Simulation summary

DFT-PBEsol predicts that MnCr2SnO6 (R3) has a total magnetic moment per atom of 0.10 μ_B/atom.

PBEsol+SOC predicts that CeAs5 (P21/m) has a total magnetic moment per atom of 0.07 μ_B/atom.

DD-r2SCANH predicts that potassium hexafluoroosmate(V) (R-3) has a total magnetic moment per atom of 0.38 μ_B/atom.

DFT-PBEsol gives Fe4Mn8In3Ga (Pm-3m) a total magnetic moment per atom of 1.90 μ_B/atom.

DFT-PBEsol predicts that FeNiB2 (Amm2) has a total magnetic moment per atom of 0.24 μ_B/atom.

OFR2 predicts that LiAgVF6 (P312) has a total magnetic moment per atom of 0.11 μ_B/atom.

DFT-HSE06 gives CrAlF6 (P4/mmm) (67% unlike-species pairs, P4/mmm ordering) a total magnetic moment per atom of 0.38 μ_B/atom.

revTPSS predicts that lanthanum orthoferrite (Pm-3m) (lattice fixed to that of LaAlO3) has a total magnetic moment per atom of 0.51 μ_B/atom. When unstrained LaFeO3 (orthorhombic perovskite, Pnma) is measured, the saturation moment per atom is 0.0088 μB (single crystal, in a saturating field, weak ferromagnetic moment of canted antiferromagnet, bulk).

DFT-HSE06 predicts that FeBiO4 (I41/a) (external pressure of 1.5 GPa) (remark: doubtful: the run may have ended in a false, metastable or unconverged electronic or spin state) has a total magnetic moment per atom of 0.51 μ_B/atom.

DFT-r2SCAN gives MnOBr (Pmmn) a total magnetic moment per atom of 1.33 μ_B/atom.

PBEsol+U gives MnNF (Pmn21) (external pressure of 4 GPa) a total magnetic moment per atom of 0.00 μ_B/atom.

BEEF-vdW predicts that Fe2Co7Ni3 (Cm) has a total magnetic moment per atom of 1.52 μ_B/atom.

DFT-r2SCAN gives SrRuTeO6 (P312) (biaxially strained by -2.25% in the (0001) plane) a total magnetic moment per atom of 0.22 μ_B/atom.

DFT (LDA) gives Mn3ZnGe2 (P6/mmm) (on the lattice of Mn3SnGe2) a total magnetic moment per atom of 0.89 μ_B/atom.

HISS predicts that Li3NpS4 (Pmmm) has a total magnetic moment per atom of 0.25 μ_B/atom.

DFT (LDA) gives Ni3In (Pm-3m) (+3% shear strain between [001] and [110]) a total magnetic moment per atom of 0.00 μ_B/atom.

DFT-PBEsol predicts that Pt4CoNi (P4/nmm) has a total magnetic moment per atom of 0.68 μ_B/atom.

DFT-r2SCAN gives Be5Fe (F-43m) (uniaxially strained by -3% along [001]) a total magnetic moment per atom of 0.30 μ_B/atom.

SCAN gives RaMnTeO6 (P312) (external pressure of 2 GPa) a total magnetic moment per atom of 0.33 μ_B/atom.

optB88-vdW gives Co3Ag3Cu (Cm) a total magnetic moment per atom of 0.71 μ_B/atom.

LDA+SOC gives Fe2B3 (Cmcm) a total magnetic moment per atom of 0.44 μ_B/atom.

DFT-PBEsol predicts that Ti5Cu6Al (Immm) (biaxially strained by +1.6% in the (010) plane) has a total magnetic moment per atom of 0.30 μ_B/atom.

vdW-DF-C09 predicts that FeMoO4Cl (P4/nmm) has a total magnetic moment per atom of 0.00 μ_B/atom.

WC gives MoFe2B4 (Immm) a total magnetic moment per atom of 0.19 μ_B/atom.